Computed values

Task: estimate the DFT (r2SCAN) result for Hf migration by the interstitial mechanism in GaAs (zinc-blende, charge +1, unpaired electrons: 3) (remark: The search reached its limit of time before it had tried every likely hop, so a lower path is likelier than usual; If the spin changes on the way, to 1 unpaired electrons, the barrier in r2SCAN could be as low as 0.88 eV).
Answer: Em (3D) 1.72 eV

Q: What does DFT (r2SCAN) give for migration of the Be interstitial in zinc oxide (ZnO) (doubly positive)?
A: The 2D migration barrier in the (0 0 1) plane is 0.73 eV and the upper-bound migration barrier for 3D percolation is 0.96 eV.

Task: estimate the r2SCAN on a learned potential's paths result for Ag vacancy hopping in silver zinc gallium selenide (AgZn2GaSe4) (I-42m) (ion charge: 1, path: the easiest).
Answer: barrier height for migration 1.43 eV

Q: What does hybrid DFT (HSE06) give for migration of the Cr interstitial in zinc-blende BN (doubly positive, unpaired electrons: 2)?
A: The Em (3D) is 2.33 eV.

Q: What does DFT (r2SCAN) give for migration of the Ti interstitial in zinc telluride (ZnTe) (singly positive, unpaired electrons: 3)?
A: The Em (3D) is 1.41 eV.

Q: What does CCSD(T) embedded in RPA+ give for vacancy-assisted diffusion of substitutional Cl on O sites in corundum Al2O3 (singly positive) (remark: At the highest saddle the closed shell isn't the lowest electronic state; this method missed its lab check)?
A: The migration energy barrier Em within the (0 0 1) plane is 5.18 eV.

Q: What does DFT (r2SCAN) give for migration of the Au interstitial in magnesium oxide (MgO) (singly positive)?
A: The Em (3D) is 0.41 eV.

Q: What does hybrid DFT (HSE06) give for migration of the Pt interstitial in β-Ga2O3 (doubly positive)?
A: The migration energy along [0 1 0] is 1.43 eV.

Q: What does r2SCAN on a learned potential's paths give for Cu vacancy hopping in copper indium gallium sulfide (Cu2InGaS4) (I-4) (ion charge: 1, path: the easiest)?
A: The barrier height for migration is 1.09 eV.

Q: What does hybrid DFT (HSE06) give for Sn migration by the interstitial mechanism in InP (zinc-blende, charge +2)?
A: The Em (3D) is 0.96 eV.

Q: What does RPA+ on r2SCAN's orbitals give for migration of the Ta interstitial in gallium phosphide (GaP) (doubly positive, unpaired electrons: 3) (remark: If the spin changes on the way, to 1 unpaired electrons, the barrier in r2SCAN could be as low as 1.89 eV; If the spin changes on the way, to 1 unpaired electrons, the barrier in HSE06 could be as low as 2.06 eV)?
A: The Em (3D) is 2.29 eV.

Q: What does r2SCAN on a learned potential's paths give for Mg migration by the vacancy mechanism in Mg3Al2 (P4132) (path: the easiest)?
A: The barrier height for migration is 0.42 eV.